DFT results

Within B2GP-PLYP-D3(BJ)//ωB97X-D3(BJ), gaseous ZrCl(OEt) (name: chloro(ethoxo)zirconium) (remark: not checked against measurements) is found to have an anion vertical electron detachment energy (VEDE) of 1.07 eV.

Within PBE0-D3(BJ)//ωB97X-D3(BJ), gaseous SiH2F2 (name: difluorosilane) (remark: not checked against measurements; the ion is at best metastable) is found to have an anion vertical electron detachment energy (VEDE) of 1.64 eV.

Within ωB97M-V//ωB97X-D3(BJ), gaseous RhMe3 (name: trimethylrhodium) (remark: not checked against measurements; spin-contaminated) is found to have an anion vertical electron detachment energy (VEDE) of 1.83 eV.

Within CCSD(T)//ωB97X-D3(BJ), gaseous FeH2(CO) (name: carbonyldihydridoiron) (remark: not checked against measurements; spin-contaminated) is found to have an anion vertical electron detachment energy (VEDE) of 2.13 eV.

Within r²SCAN-D4//ωB97X-D3(BJ), gaseous NOI (name: iodooxonitrogen) (remark: not checked against measurements; not a one-electron transition, so may not be a spectrum's first strong band) is found to have a negative-ion vertical detachment energy (ion made up of loosely held fragments) of 2.87 eV.

Within PBE0-D3(BJ)//ωB97X-D3(BJ), gaseous HfCl(OMe) (name: chloro(methoxo)hafnium) (remark: not checked against measurements) is found to have an anion vertical electron detachment energy (VEDE) of 0.90 eV.

gaseous CHF2Br (name: bromodifluoromethane) was studied in ωB97M-V//ωB97X-D3(BJ) (remark: not checked against measurements; spin-contaminated; not a one-electron transition, so may not be a spectrum's first strong band), where its negative-ion vertical detachment energy (ion made up of loosely held fragments) equals 3.72 eV.

gaseous Ir(C5Me5)(CO) (name: carbonyl(pentamethylcyclopentadienyl)iridium) was studied in B2GP-PLYP-D3(BJ)//ωB97X-D3(BJ) (remark: not checked against measurements), where its anion vertical electron detachment energy (VEDE) equals 1.69 eV.

gaseous RhClBr2 (name: dibromochlororhodium) was studied in r²SCAN-D4//ωB97X-D3(BJ) (remark: not checked against measurements; a ground state's spin is unsure; not a one-electron transition, so may not be a spectrum's first strong band), where its anion vertical electron detachment energy (VEDE) equals 4.04 eV.

gaseous CH2 (name: methylene) was studied in ωB97M-V//ωB97X-D3(BJ) (remark: not checked against measurements; spin-contaminated), where its anion vertical electron detachment energy (VEDE) equals 0.98 eV.

Within ωB97M-V//ωB97X-D3(BJ), gaseous PtBr(CO) (name: bromo(carbonyl)platinum) (remark: not checked against measurements; unsure, as CCSD(T) disagrees) is found to have an anion vertical electron detachment energy (VEDE) of 3.52 eV.

gaseous CoMe (name: methylcobalt) was studied in B2GP-PLYP-D3(BJ)//ωB97X-D3(BJ) (remark: not checked against measurements; a ground state's spin is unsure; spin-contaminated; an electronic state is unsure), where its anion vertical electron detachment energy (VEDE) equals 0.80 eV.

Within B2GP-PLYP-D3(BJ)//ωB97X-D3(BJ), gaseous tBu-dad (name: 1,4-di-tert-butyl-1,4-diazabutadiene) (remark: not checked against measurements) is found to have an anion vertical electron detachment energy (VEDE) of 0.43 eV.

gaseous GaH3(NH3) (name: amminetrihydridogallium) was studied in CCSD(T)//ωB97X-D3(BJ) (remark: not checked against measurements; the ion is at best metastable), where its negative-ion vertical detachment energy (ion made up of loosely held fragments) equals 1.12 eV.

Within ωB97M-V//ωB97X-D3(BJ), gaseous Zr(NMe2) (name: (dimethylamido)zirconium) (remark: not checked against measurements; not a one-electron transition, so may not be a spectrum's first strong band) is found to have an anion vertical electron detachment energy (VEDE) of 0.49 eV.

gaseous AlF3(OMe2) (name: (dimethyl ether)trifluoroaluminium) was studied in r²SCAN-D4//ωB97X-D3(BJ) (remark: not checked against measurements; the ion is at best metastable), where its negative-ion vertical detachment energy (ion made up of loosely held fragments) equals 2.49 eV.